{"compound": "SiOCH3* → CH3O* + Si* on the (10-12) face of NbSi2 terminated by Si", "method": "harmonic transition-state theory on optB88-vdW//rev-vdW-DF2", "remark": "the same calculation in rev-vdW-DF2 missed its lab check on barriers", "log10 of the forward rate constant in s⁻¹ (200 °C)": 2.7, "log10 of the forward rate constant in s⁻¹ (300 °C)": 4.3, "log10 of the forward rate constant in s⁻¹ (400 °C)": 5.4, "log10 of the backward rate constant in s⁻¹ (300 °C, per site at unit coverages)": 3.5}
{"compound": "conversion of an adsorbed C5 ring to adsorbed CCCCC on Ru(10-15)", "system": "ring-C5: a ring of bare carbon atoms", "method": "harmonic transition-state theory on optB88-vdW//rev-vdW-DF2", "remark": "the same calculation in rev-vdW-DF2 missed its lab check on barriers", "log10 of the forward rate constant in s⁻¹ (200 °C)": 11.6, "log10 of the forward rate constant in s⁻¹ (300 °C)": 11.9, "log10 of the forward rate constant in s⁻¹ (400 °C)": 12.1, "log10 of the backward rate constant in s⁻¹ (300 °C)": -4.5}
{"compound": "MoSi2(10-11) surface reaction SiH3Br* → SiH3* + Br* (hexagonal crystal structure, Si-terminated slab)", "method": "harmonic transition-state theory on optB88-vdW//rev-vdW-DF2", "remark": "the same calculation in rev-vdW-DF2 missed its lab check on barriers; the saddle is mainly another motion than the bond's breaking; further bonds break past the saddle", "log10 of the forward rate constant in s⁻¹ (200 °C)": 9.4, "log10 of the forward rate constant in s⁻¹ (300 °C)": 9.9, "log10 of the forward rate constant in s⁻¹ (400 °C)": 10.1, "log10 of the reaction probability per collision from the gas (300 °C)": -1.7}
{"compound": "surface reaction CH2CO_ads → CH2C_ads + O_ads on single-crystal Ni(111)", "method": "harmonic transition-state theory on r2SCAN+rVV10//rev-vdW-DF2", "remark": "the same calculation in rev-vdW-DF2 missed its lab check on barriers", "log10 of the forward rate constant in s⁻¹ (200 °C)": 1.6, "log10 of the forward rate constant in s⁻¹ (300 °C)": 3.6, "log10 of the forward rate constant in s⁻¹ (400 °C)": 4.9, "log10 of the backward rate constant in s⁻¹ (300 °C, per site at unit coverages)": -0.2, "log10 of the reaction probability per collision from the gas (300 °C)": -0.2}
{"compound": "CH3N(CH2)CH3* + O* → CH3N(CH2)CH2* + OH* step on the (110) surface of Mo", "method": "harmonic transition-state theory on optB88-vdW//rev-vdW-DF2", "remark": "the same calculation in rev-vdW-DF2 missed its lab check on barriers", "log10 of the forward rate constant in s⁻¹ (200 °C, per site at unit coverages)": -1.1, "log10 of the forward rate constant in s⁻¹ (300 °C, per site at unit coverages)": 1.3, "log10 of the forward rate constant in s⁻¹ (400 °C, per site at unit coverages)": 2.9, "log10 of the backward rate constant in s⁻¹ (300 °C, per site at unit coverages)": 7.2}
{"compound": "reaction Ta((CH3)3CN)(N(CH3)2)* → Ta(N(CH3)2)* + (CH3)3CN* on Al-terminated Al3Ta(110)", "method": "harmonic transition-state theory on RPBE//rev-vdW-DF2", "log10 of the forward rate constant in s⁻¹ (200 °C)": -5.0, "log10 of the forward rate constant in s⁻¹ (300 °C)": -1.9, "log10 of the forward rate constant in s⁻¹ (400 °C)": 0.4, "log10 of the backward rate constant in s⁻¹ (300 °C, per site at unit coverages)": 5.1}
{"compound": "the reaction SiBr2* → SiBr* + Br* on Si-terminated C54-TiSi2(111)", "method": "harmonic transition-state theory on optB88-vdW//rev-vdW-DF2", "remark": "the same calculation in rev-vdW-DF2 missed its lab check on barriers", "log10 of the forward rate constant in s⁻¹ (200 °C)": 7.5, "log10 of the forward rate constant in s⁻¹ (300 °C)": 8.4, "log10 of the forward rate constant in s⁻¹ (400 °C)": 9.1, "log10 of the backward rate constant in s⁻¹ (300 °C, per site at unit coverages)": 9.1, "log10 of the reaction probability per collision from the gas (300 °C)": 0.0}
{"compound": "reaction cod* → cyclo[CCH2CH2CHCHCH2CH2CH]* + H* on Al-terminated θ-CuAl2(001)", "system": "cod: 1,5-cyclooctadiene", "method": "harmonic transition-state theory on optB88-vdW//rev-vdW-DF2", "remark": "the same calculation in rev-vdW-DF2 missed its lab check on barriers", "log10 of the forward rate constant in s⁻¹ (200 °C)": -0.9, "log10 of the forward rate constant in s⁻¹ (300 °C)": 1.4, "log10 of the forward rate constant in s⁻¹ (400 °C)": 3.0, "log10 of the backward rate constant in s⁻¹ (300 °C, per site at unit coverages)": 1.0, "log10 of the reaction probability per collision from the gas (300 °C)": -4.6}